DFT results

We ran r²SCAN+rVV10 on a surface O atom (bonded to H and 3 Zn; level with the adsorbate-free surface's top heavy atom) beside reacted HF (split into F (on Zn) and H (on O)) on clean wurtzite ZnO(101̄0) (at a coverage of 0.75/nm²) (remark: other products may be lower) and found that its oxygen–hydrogen bond length is 0.97 Å, its O-Zn bond length (min) is 2.01 Å and its largest bond length d(O–Zn) is 2.08 Å. When substitutional phosphorus on the nitrogen site (PN) in wurtzite AlN (P6₃mc) (net magnetization 0 μB (q = +2), 1 μB (q = +1), metastable geometry for q = +2) is calculated with HSE06 + one-dimensional multiphonon theory (remark: a lower electronic state was found; one vibration describes it poorly; such values missed their lab check badly, and real capture can be far faster), the direct multiphonon-emission cross section for valence-band hole capture at 300 K, q = +1 is 8.6e-21 cm², the direct multiphonon-emission cross section for valence-band hole capture at 450 K, q = +1 is 7.1e-19 cm², the hole trapping coefficient at 300 K via direct multiphonon emission, trap charge state +1 prior to capture is 8e-14 cm³/s and the thermal activation energy of σ_p near 300 K, hole capture by the defect in charge state +1 is 0.34 eV.